Computed values

Task: estimate the DFT (PBEsol) result for Ni incorporated on the Ir sublattice (Ni_Ir) in Ir2Rh7 (P-31m) (1 out of 6).
Answer: substitution energy E_sub 0.36 eV

Task: estimate the hybrid DFT (HSE06) result for Sn substituting for Ga in CaRh2GaSi (I4mm) (1 in 5).
Answer: substitution energy E_sub 0.45 eV

Q: What does hybrid DFT (HSE06) give for Hg incorporated on the Cd sublattice (Hg_Cd) in Cd2Zn2SSe3 (Amm2) (1 out of 8)?
A: The substitution energy E_sub is 0.95 eV.

Task: estimate the DFT (r2SCAN) result for Sb substituting for S (next to 3 In and 1 Mg) in MgMnIn4S8 (R3m) (1 in 16) (remark: not the ground state).
Answer: substitution energy E_sub 3.10 eV

Task: estimate the DFT (r2SCAN) result for Fe substituting for Zn in Zr3Zn4Se (I4/mcm) (1 in 16) (remark: doubtful).
Answer: substitution energy E_sub 0.86 eV

Task: estimate the DFT (PBEsol) result for N substituting for O (2-fold site) in LiNbO3 (Pm) (1 in 18).
Answer: substitution energy E_sub 5.31 eV

Task: estimate the PET-MAD-S 1.6 (machine-learned potential) result for Ga incorporated on the In sublattice (Ga_In) in MgAgCuIn (F-43m) (1 out of 8).
Answer: substitution energy E_sub 0.03 eV

Q: What does DFT (r2SCAN) give for Si substituting for Ge in Li2SnGeS4 (Cm) (1 in 4)?
A: The substitution energy E_sub is -1.08 eV.

Q: What does DFT (PBEsol) give for Hf incorporated on the Zr sublattice (Hf_Zr) (site 1 of 2) in Zr4C2TeSe (P-6m2) (1 out of 16)?
A: The substitution energy E_sub is 0.15 eV.

Q: What does r²SCAN+rVV10 give for Cr incorporated on the Mn sublattice (Cr_Mn) in MnTe2 (Cmcm) (1 out of 8) (remark: doubtful: it includes the strain energy of another functional's geometry)?
A: The substitution energy E_sub is 0.45 eV.

Q: What does hybrid DFT (HSE06) give for Pb incorporated on the Ag sublattice (Pb_Ag) (site 2 of 3) in Ag2Cu (P-3m1) (1 out of 24) (remark: doubtful)?
A: The substitution energy E_sub is 0.43 eV.

Q: What does BEEF-vdW give for In incorporated on the Ag sublattice (In_Ag) in Pd5AgP (P4/mmm) (1 out of 4) (remark: doubtful: it includes the strain energy of another functional's geometry)?
A: The substitution energy E_sub is -1.74 eV.

Task: estimate the DFT (r2SCAN) result for Al incorporated on the Nb sublattice (Al_Nb) in 2H-NbSe2 (1 out of 8) (remark: doubtful: it includes the strain energy of another functional's geometry).
Answer: substitution energy E_sub 2.16 eV

Task: estimate the DFT (PBEsol) result for S substituting for P in chalcopyrite MgSiP2 (I-42d) (1 in 20).
Answer: substitution energy E_sub 0.11 eV

Task: estimate the DFT (LDA) result for Au incorporated on the Ru sublattice (Au_Ru) in Ba2RuIrGa6 (Fm-3m) (1 out of 4) (remark: doubtful: it includes the strain energy of another functional's geometry).
Answer: substitution energy E_sub 0.63 eV

Task: estimate the DFT (r2SCAN) result for Cd incorporated on the Ag sublattice (Cd_Ag) (site 2 of 2) in Ag3NbSe2Te2 (Cmm2) (1 out of 12).
Answer: substitution energy E_sub 0.27 eV